First-principles data

Calculations on structurally amorphous Co35Al65 (liquid-quenched, initial magnetic moments all aligned) with DFT-PBEsol (remark: a learned potential made the glass) yield a representative Co-to-nearest-Co distance of 2.63 Å, a Co-to-closest-Al separation (typ.) of 2.35 Å and a representative Al-to-nearest-Al distance of 2.60 Å.
Calculations on random substitution of silicon by cobalt in cubic CoSi2 (cobalt disilicide) (Fm-3m) (2.9 per 100 lattice sites, i.e. 4% of the Si sublattice, ferromagnetic initialization) with DFT-PBEsol yield a typical spacing from one cobalt atom to the closest other cobalt atom of 3.73 Å, a typical d_NN(Co→Si) of 2.29 Å and a typical spacing from one silicon atom to the closest other silicon atom of 2.64 Å.